Computed values

- Pd$_{8}$Te in I4/mmm: r2SCAN V/N 15.6 Å³ per atom
- pilsenite (Bi4Te3) in R-3m, (10-17) surface: LDA work function φ 4.35 eV
- Mg$_{2}$MnGa$_{3}$ in Cmcm: r2SCAN theoretical electronic band gap 0.00 eV
- Cu$_{2}$HgSiS$_{4}$ in Pmn2$_{1}$: AMSET (on HSE06's bands) electron mobility in the photodiode 131.9 cm²/Vs, μ$_{p}$ in the photodiode 16.0 cm²/Vs